Calculated properties

formula; system; functional; remark; result
C diffusion along the coincidence interface of Rh(111) with two sheets of graphene; matched at 13:16 surface cells, rotated by 13.9°, graphene strained by -1.6% and -1.6%; rev-vdW-DF2; "the same calculation in r2SCAN missed its lab check; an idealized interface"; "activation energy for diffusion along [-101] (including any defect formation energy) 0.82 eV; activation energy for diffusion along [1-21] (including any defect formation energy) 0.82 eV; activation energy in the easiest direction minus the bulk value -0.83 eV; Qgb − Qv + E_seg (minimum over directions, E_seg < 0 for segregation) -1.24 eV"
H diffusion along the coincident-site Ir(111)/Si3N4(0001) heterointerface (β-Si3N4); 25:3 lattice match, 30° rotation, strains of 3.2% and 3.2% in Si3N4; GGA-PBEsol; "the same calculation in r2SCAN missed its lab check; an idealized interface; some host atoms leave their sites in the lowest form"; "activation energy for diffusion along [-101] (including any defect formation energy) 1.24 eV; activation energy for diffusion along [1-21] (including any defect formation energy) 1.24 eV; activation energy in the easiest direction minus the bulk value 0.81 eV; Qgb − Qv + E_seg (minimum over directions, E_seg < 0 for segregation) -1.03 eV"
C diffusion in bulk Ru; -; r²SCAN; this method missed its lab check; total activation energy for diffusion 1.46 eV
Ti diffusion along the Σ11 (332)[1-10] symmetric tilt grain boundary in bcc Mo; -; GGA-PBEsol; the same calculation in r2SCAN missed its lab check; "activation energy for diffusion along [1-10] (including any defect formation energy) 3.20 eV; activation energy for diffusion along [11-3] (including any defect formation energy) 2.87 eV; activation energy in the easiest direction minus the bulk value -1.51 eV; Qgb − Qv + E_seg (minimum over directions, E_seg < 0 for segregation) -1.41 eV"